compound & space group & functional & E$_{form}$ [eV per atom] \\
\hline
Nb3SeS & Cmcm & rev-vdW-DF2 & -0.7 \\